Calculated properties

[HSE06 ΔSCF on r²SCAN+rVV10 geometries] (101) face of alpha-cristobalite SiO2 carrying 4.9 hydroxyls per square nanometre as single silanols, V atom (in Cl2H2NV; bonded to N and 2 Cl, and to O of the surface) of the adsorbed product of the step O-VCl3* + NH3 → O-VCl2(NH2)* + HCl (earlier: VCl4 binds at O-H and loses Cl as HCl), θ = 0.61 nm⁻² (remark: not checked against measurements; the product may have lower forms; less sure, as electrons probably drifted into a level that the hole pulls down; about the mean of a spin-split line; less sure for a transition metal in a compound): core-level V 2p3/2 binding-energy shift (relative to V bonded to O and 3 Cl in gaseous VOCl3) = -2.56 eV
[r²SCAN+rVV10] GaN in the NaCl (B1) structure containing 8.33% calcium and 4.17% niobium on the metal sites, zero stress, one Ga42Ca4Nb2N48 special quasirandom structure (SQS) (remark: this method missed its lab check): energy relative to the wurtzite phase = 685.3 meV per formula unit
[DFT-PBEsol] zinc and tungsten co-doped Hf0.5Zr0.5O2, monoclinic P21/c polymorph, 6.25% and 6.25% of cation sites respectively, zero stress, one Hf14Zr14Zn2W2O64 special quasirandom structure (SQS): mean static permittivity (at fixed strain) = 21.0, lowest principal static permittivity (at fixed strain) = 17.4, middle principal static permittivity (at fixed strain) = 22.1, highest principal static permittivity (at fixed strain) = 23.6
[r²SCAN on HSE06 geometries] carbon (C) (Fd-3m, no. 227), nearest-neighbor C(i)–Ge(C) pair, charge +1, spin 1/2, about C1 symmetry, nucleus: Ge with 4 C at 1.78 to 1.82 Å, part of the defect, 2.38 Å from the atom with the most spin: quadrupole coupling eQVzz/h of ⁷³Ge = -27.7 MHz, net spin on the atom (in its Voronoi cell) = 0.006 electrons